Calculated properties

r2SCAN meta-GGA run on triclinic CsK2RuO4 (space group P-1, #2) finished: largest atomic moment = 1.32 μB, magnetisation = 0.00 T, lead of parallel spins over the best other order = -48 meV per magnetic atom